Compound, Symmetry, System, Theory, Remark, Result
bare α-Al2O3 (0001) substrate, -, "intact adsorbed GaEt3, adsorbed at an areal density of 0.73/nm²", r2SCAN on r2SCAN+rVV10 geometries, "at best metastable, as a reacted form is lower", adsorbate-induced VL shift vs. the surface before adsorption -0.45 eV
the gas-phase dissociative ionization e⁻ + SnMeI3 → SnMeI2 + I⁺ + 2 e⁻, -, -, CCSD(T)//ωB97X-D3(BJ), not checked against measurements, "E_th (thermochemical, 0 K) 12.78 eV"
the gas-phase dissociation GaCl⁺ → Ga⁺ + Cl, -, -, ωB97M-V//ωB97X-D3(BJ), not checked against measurements, dissociation energy D_0 0.74 eV
the gas-phase dissociation Si(NMe2)2(OMe) → Si(NMe2)2 + OCH3, -, -, ωB97M-V//ωB97X-D3(BJ), not checked against measurements, bond dissociation energy D_0 2.74 eV
bare monoclinic HfO2(-111), -, "surface Hf atom (bonded to 6 O, and to O of the adsorbate; 1.3 Å below the adsorbate-free surface's top heavy atom; one of 2 alike) beside intact adsorbed HCOOH, coverage 0.76 per nm²", r2SCAN+rVV10, "at best metastable, as a reacted form is lower", minimum bond distance r_min(Hf–O) 2.10 angstrom; maximum Hf–O bond length 2.26 angstrom; r(Hf_surf–O_ads) 2.11 angstrom
electron-impact ion-pair formation from gas-phase GeF3(OH) yielding GeF3⁺ and OH⁻, -, -, CCSD(T)//ωB97X-D3(BJ), not checked against measurements, "E_th (thermochemical, 0 K) 12.81 eV"
alpha-quartz GeO2, #152, Mo_Ge center, r2SCAN meta-GGA, -, "nearest-neighbour Mo–O distance, charge state +2 1.77 angstrom; Mo dopant offset from the lattice site at q = +2 0.01 angstrom; nearest-neighbour Mo–O distance, charge state +1 1.83 angstrom; Mo dopant offset from the lattice site at q = +1 0.01 angstrom; nearest-neighbour Mo–O distance, charge state 0 1.91 angstrom; Mo dopant offset from the lattice site at q = 0 0.07 angstrom"
an isolated pair of neutral Be and Ar atoms, -, "lowest electronic state found, classical scattering by the repulsive part of the potential, by centre-of-mass energy", scalar-relativistic r2SCAN, not checked against measurements, σ_MT(E = 100 eV) 1.97 Å²; σ_MT(E = 300 eV) 0.893 Å²; σ_MT(E = 1000 eV) 0.340 Å²; σ_MT(E = 3000 eV) 0.117 Å²
Se_Sn point defect in unsupported puckered 2D SnSe, -, -, rev-vdW-DF2, the same atoms are lower as another defect; one charge is never the lowest in HSE06 (negative U); such values missed their lab check, charge-state transition level (+/0) referenced to the VBM 0.06 eV; charge-state transition level (+/0) under the CBM 0.95 eV; ε(+1/0) vs. vacuum -4.47 eV
the reaction Ru(EtCp)(dmpd)* → Ru(CH3C(CH)CHC(CH2)CH3)(EtCp)* + H* on Ru(0001) precovered with 1.3 (EtCp) per nm², -, "1.59 nm² cell, dmpd: 2,4-dimethylpentadienyl", harmonic transition-state theory on rev-vdW-DF2, "this method missed its lab check on clean surfaces' barriers; the barrier may be too high, as the path starts above the reactants' lowest state; may be too fast, as any rise to the separated fragments isn't counted", base-10 logarithm of the forward reaction rate constant in s⁻¹ at 200 °C 7.2; base-10 logarithm of the forward reaction rate constant in s⁻¹ at 300 °C 8.1; base-10 logarithm of the forward reaction rate constant in s⁻¹ at 400 °C 8.7
the reaction HCO* → CO* + H* on Si/Ti-terminated C54-TiSi2(131) (axes a < b < c), -, -, harmonic transition-state theory on RPBE//rev-vdW-DF2, -, "base-10 logarithm of the forward reaction rate constant in s⁻¹ at 200 °C 7.5; base-10 logarithm of the forward reaction rate constant in s⁻¹ at 300 °C 8.5; base-10 logarithm of the forward reaction rate constant in s⁻¹ at 400 °C 9.3; lg(k_rev/s⁻¹) at 300 °C, site-normalised, unit coverages 9.7"
"Ce-doped InGaZnO4 (R3m, 11.1% of Ga sites substituted, 1.4×10²¹ cm⁻³)", -, "host crystal with unmixed Ga and Zn layers at its undoped r2SCAN lattice constants, regularly spaced neutral dopants, without spin-orbit effects", LAK on r2SCAN geometries, "not checked against measurements; dopant states pin the Fermi level, so the carrier count is an estimate", "zone-folding-corrected conduction-band group velocity relative to the undoped band's, at the Fermi level that one electron per dopant would give 0.95; Bloch spectral weight of the unfolded CB where E_F would lie if each dopant donated one electron 85 %; contribution of cerium orbitals to the conduction band at the hypothetical Fermi surface for one electron per dopant 8.4 %; wavefunction weight of the undoped conduction band on the replaced atom, at the nominal Fermi level for one electron per impurity atom 1.9 %"